crystal	symmetry	case	theory	result
CuLiPb$_2$S$_2$F$_2$	P$\bar{4}$m2, No. 115	(001) biaxial strain, ε = -2.4%	r2SCAN	average volume per atom 16.9 Å³/atom
V12Ga2SiGe	Fm-3	-	PET-OMat-S (machine-learned potential)	enthalpy of formation -0.28 eV per atom